| compound | symmetry | case | functional | remark | result | measured |
|---|---|---|---|---|---|---|
| T′-phase La2CuO4 | - | - | PBE | doubtful | D(E) averaged from about 0.2 eV below to about 0.2 eV above EF 0.124 states/eV per atom | - |
| Cu2Ge | P63/mmc | at 6 GPa | PBEsol | - | D(E) averaged from about 0.2 eV below to about 0.2 eV above EF 0.278 states/eV per atom | - |
| ZrTe2 | P-3m1 | - | LDA | - | D(E) averaged from about 0.2 eV below to about 0.2 eV above EF 0.343 states/eV per atom; average Fermi velocity 5.320 10⁵ m/s | - |
| NbVMoSi6 | P2 | - | LDA | - | D(E) averaged from about 0.2 eV below to about 0.2 eV above EF 0.413 states/eV per atom | - |
| Fe2CoNi | Cm | at 5 GPa | PBEsol | - | D(E) averaged from about 0.2 eV below to about 0.2 eV above EF 0.930 states/eV per atom; average Fermi velocity 2.583 10⁵ m/s; degree of spin polarisation around EF -54.13 %; maximum local spin moment 2.546 Bohr magnetons | - |
| NiSi | Pmmn | +1.2% uniaxial strain along [010] | LDA | - | D(E) averaged from about 0.2 eV below to about 0.2 eV above EF 0.266 states/eV per atom; average Fermi velocity 5.804 10⁵ m/s; E(ε) − E(0) 0.371 meV atom⁻¹; longitudinal stress in uniaxial tension (+) or compression (−) 0.661 GPa | - |
| LaNiC2 | Amm2 | - | PBE | - | D(E) averaged from about 0.2 eV below to about 0.2 eV above EF 0.512 states/eV per atom; average Fermi velocity 2.943 10⁵ m/s | - |
| beta-CoAl | - | at 5 GPa | BLYP | - | D(E) averaged from about 0.2 eV below to about 0.2 eV above EF 0.450 states/eV per atom | - |
| ZrSnTe | P4/nmm | on the lattice of ZrGeTe | LDA | - | D(E) averaged from about 0.2 eV below to about 0.2 eV above EF 0.266 states/eV per atom; isotropic shear modulus μ (Hill approximation) 88.15 GPa; VRH-averaged elastic modulus E 222.2 GPa; C11 243.2 GPa; C12 140.3 GPa; C13 93.55 GPa | - |
| Sr2HfNbO6 | P4/mmm | - | LDA | - | D(E) averaged from about 0.2 eV below to about 0.2 eV above EF 0.214 states/eV per atom | - |
| Ge2InSbTe5 | P3m1 | -0.8% uniaxial strain along [1-100] | r2SCAN | - | D(E) averaged from about 0.2 eV below to about 0.2 eV above EF 0.274 states/eV per atom | - |
| Cu2SSe | P4mm | on the lattice of Fe2SSe | rev-vdW-DF2 | - | D(E) averaged from about 0.2 eV below to about 0.2 eV above EF 0.699 states/eV per atom; average Fermi velocity 4.199 10⁵ m/s | - |
| Cd | Fm-3m | - | r2SCAN | - | D(E) averaged from about 0.2 eV below to about 0.2 eV above EF 0.368 states/eV per atom; average Fermi velocity 15.13 10⁵ m/s; C11 76.77 GPa; C12 40.02 GPa; C44 -5.83 GPa | - |
| ZrN | Fm-3m | on the lattice of InN | PBEsol | - | D(E) averaged from about 0.2 eV below to about 0.2 eV above EF 0.351 states/eV per atom; average Fermi velocity 9.813 10⁵ m/s; isotropic shear modulus μ (Hill approximation) 137.6 GPa; VRH-averaged elastic modulus E 337.2 GPa; C11 437.4 GPa; C12 88.26 GPa | unstrained ZrN (NaCl type, Fm-3m): shear modulus = 159 GPa; unstrained ZrN (fcc, Fm-3m): Young's modulus = 510 GPa; unstrained ZrN (rock salt, Fm-3m): C11 = 471 GPa, C12 = 88 GPa |
| PtPd2Co3Si3 | Amm2 | - | optB88-vdW | - | D(E) averaged from about 0.2 eV below to about 0.2 eV above EF 0.867 states/eV per atom; degree of spin polarisation around EF -35.49 %; maximum local spin moment 0.421 Bohr magnetons | - |
| HfTiN2 | P-6m2 | on the lattice of HfZrN2 | revPBE | - | D(E) averaged from about 0.2 eV below to about 0.2 eV above EF 0.328 states/eV per atom | - |